Crystal & Symmetry & Functional & Remark & Result \\
\hline
BaCaAu$_{2}$In & I-4m2 & DFT-r2SCAN & - & per-atom electron population of the occupied Ba(5p) states 6.0; barycentre of the filled part of the Ba 5p band referenced to the Fermi energy -14.09 eV; per-atom electron population of the occupied Au(5d) states 9.8; barycentre of the filled part of the Au 5d band referenced to the Fermi energy -4.69 eV; per-atom electron population of the occupied In(5s) states 1.6; barycentre of the filled part of the In 5s band referenced to the Fermi energy -5.35 eV \\
Na$_{2}$VF$_{5}$ & C2/c & r²SCAN+U & - & magnetic moment 0.00 μB/atom \\
NaNiIrF6 & P-31c & r²SCAN+U & - & N$_{V}$ (300 K) 6.8e+21 cm⁻³; energy separation to the next valence band of the same spin 0.00 eV; ΔE to VB top of opposite spin 0.01 eV \\
La$_{2}$ZnIn$_{3}$ & Pmm2 & DFT-r2SCAN & - & cell volume per atom 27.2 Å³/atom \\
HfGa$_{3}$ & Pm-3m & DFT-r2SCAN & - & mean atoms-in-molecules (AIM) charge on Hf 1.33 e; mean atoms-in-molecules (AIM) charge on Ga -0.44 e \\
K$_{3}$VMo$_{3}$O$_{13}$·2H$_{2}$O & C2/m & DFT-r2SCAN & - & energy above the ground-state hull 8 meV atom⁻¹; cohesive energy (E$_{coh}$) 4.93 eV atom⁻¹; ρ 3.41 g/cm3 \\
MgCo2B2 & I4/mmm & DFT-r2SCAN & - & cell volume per atom 9.6 Å³/atom \\
Ba$_{3}$In & P6$_{3}$/mmc & DFT-r2SCAN & - & per-atom electron population of the occupied Ba(5p) states 6.0; barycentre of the filled part of the Ba 5p band referenced to the Fermi energy -14.55 eV; per-atom electron population of the occupied In(5s) states 1.7; barycentre of the filled part of the In 5s band referenced to the Fermi energy -4.74 eV; per-atom electron population of the occupied In(5p) states 3.6; barycentre of the filled part of the In 5p band referenced to the Fermi energy -0.73 eV \\
Li2PmYS4 & P2/m & DFT-r2SCAN & - & cell volume per atom 21.1 Å³/atom \\
La3Ag4Sn2Ge2 & Immm & DFT-r2SCAN & - & ħω_p 2.61 eV; square root of the mean-square Fermi velocity 4.99 ×10⁵ m/s; product of resistivity and mean free path 39.0 ×10⁻¹⁶ Ω m²; ω$_{p}$,min 1.92 eV; ħω_p (max) 3.45 eV; ρ × λ (best axis) 24.5 ×10⁻¹⁶ Ω m² \\
La$_{2}$PtZn$_{3}$ & Pmm2 & DFT-r2SCAN & metallic, and in good metals electrons carry most of the heat & ratio of bulk modulus to shear modulus 3.58; compressional wave velocity 3.43 km/s; transverse elastic wave velocity v$_{t}$ 1.55 km/s; mean sound velocity v$_{m}$ 1.74 km/s; θ$_{D}$ 183 K; lower limit of lattice thermal conductivity 0.45 W m-1 K-1 \\
LaCo$_{2}$Ru & R-3m & DFT-r2SCAN & - & compression modulus 108 GPa \\